First-principles data

Formula; Symmetry; Theory; Density of states within about 0.2 eV of the Fermi energy [states/eV per atom]
alpha-elemental tin; Fd-3m; DFT-LDA; 0.088